Simulation summary

We ran HSE06@PBE on cubic KO4Cl [No. 216] (pressure: 1.5 GPa) and found that its calculated band gap is 7.17 eV. Experimentally, KO4Cl (Pnma) at ambient pressure has a band gap of 6.0 eV (approximate value).

We ran PET-OMat-S (machine-learned potential) on rhombohedral SnNi2Sc2S [No. 160] (+2% (0001) biaxial strain, out-of-plane dimension fixed) and found that its energy relative to the unstrained cell is 9.513 meV/atom and its mean in-plane stress, positive in tension is 4.072 GPa.